{"compound": "CeK2I2Cl4", "space_group": "C2/m, monoclinic", "method": "r²SCAN+rVV10", "computed band gap Eg [eV]": 1.20}